According to r2SCAN, the (11-20) face of rhombohedral Au3Cu [R-3m, no. 166] (8.5 Å thick) has a density of states within about 0.2 eV of the Fermi energy of 0.305 states/eV per atom.

According to r²SCAN+rVV10, the (1 1 0) face of tetragonal TiPtAu [P4/nmm, no. 129] (9.5 Å thick) (remark: doubtful) has a density of states within about 0.2 eV of the Fermi energy of 0.562 states/eV per atom.